DFT results

| formula | space group | theory | result |
|---|---|---|---|
| rhombohedral SrSiH6 | R-3m | rev-vdW-DF2 | volume 9.7 Å³/atom |
| tetragonal Cs2HF | P4/mmm | the Bethe-Salpeter equation (on r²SCAN's bands) | Eb^BSE (lowest singlet exciton) 0.535 eV; E(first bright exciton) − E(S1) 0.000 meV; total oscillator strength of the lowest bright exciton 1.54 per nm³; oscillator strength of the first bright exciton along its strongest polarization direction 4.6 per nm³; energy of the lowest singlet exciton relative to the lowest triplet 258.4 meV |
| rhombohedral Cs4CaF6 | R-3m | DFT-HSE06 | calculated minimum direct energy gap 6.67 eV |
| MgBr2 | P-3m1 | r²SCAN+rVV10 | highest Γ-point phonon frequency without LO–TO splitting 304 1/cm; Raman shift of the strongest line from 120 to 400 cm⁻¹ 153 1/cm; differential Raman cross-section per unit volume of the most intense peak between 120 and 400 cm⁻¹ 201.4 10⁻⁹ per cm and steradian; total Raman scattering efficiency in the 120–400 cm⁻¹ range (excluding LO modes) 201.4 10⁻⁹ per cm and steradian; area of the most intense Raman band in the 120–400 cm⁻¹ range as a percentage of the full-spectrum area 94 % |
| monoclinic sodium antimony disulfide | C2/c | r²SCAN+rVV10 | calculated Kane energy parameter of the lowest vertical band-to-band transition 0.00 eV; calculated absorption onset relative to the band gap 0.39 eV |
| SrMg5As4 | P-3m1 | DFT-r2SCAN | volume 23.1 Å³/atom |
| orthorhombic LiCaMg3Ge3 | Pmm2 | DFT-r2SCAN | calculated band gap 0.00 eV |
| monoclinic Er3NiSi3 | C2/m | DFT-r2SCAN | ΔHf -0.89 eV atom⁻¹ |
| monoclinic Cs2HfCl4F2 | C2/m | derived from perturbation theory for the dielectric response (r²SCAN) | highest principal index of refraction 1.62; largest principal value of Z*(Hf) 4.44 e |
| Li2CdBr4 | Pmn21 | r²SCAN+rVV10 | volume 28.0 Å³/atom |
| orthorhombic CuAuTe | Cmcm | r²SCAN+rVV10 | net magnetization 0.00 μ_B/atom |
| hexagonal AcAuPb | P63mc | DFT-r2SCAN | mass per unit volume 11.79 g/cm^3; cohesive energy (E_coh) 4.06 eV atom⁻¹; DOS at the Fermi level 0.112 per eV per atom |
| Ge2ON2 | Cmc21 | DFT-HSE06 | calculated band gap 4.48 eV |
| rhombohedral Dy4MgO4Cl6 | R-3m | r²SCAN+rVV10 | ΔHf -3.28 eV atom⁻¹ |
| Sr2Ge2TeO9 | I222 | DFT-r2SCAN | static dielectric constant 10.8 |
| hexagonal LaIr3In2 | P6/mmm | DFT-r2SCAN | volume 20.1 Å³/atom |